Calculated properties

amorphous In-Ga oxide (In:Ga = 1:5), Ga atom (bonded to 4 O; 3.60 Å from the defect) at an O vacancy (charge +2; the missing O was bonded to 1 In and 2 Ga; nearest metals Ga at 2.1 Å, Ga at 2.4 Å, In at 2.5 Å, Ga at 3.6 Å and Ga at 3.6 Å); DFT (r2SCAN) (remark: such values missed their lab check; a learned potential made the glass; includes a lasting rearrangement of the glass); quadrupole interaction constant C_Q of the ⁷¹Ga nucleus -20.6 MHz; asymmetry parameter η of the electric field gradient tensor 0.53